DFT results

H at an interstitial site in amorphous InGaZnO₄ formed by cooling at 3 K/ps, Zn-bound H in charge state 0, bond length 1.66 Å, min. H···O separation 2.10 Å by DFT-r2SCAN (remark: a learned potential made the glass) → Bader charge on H -0.15 e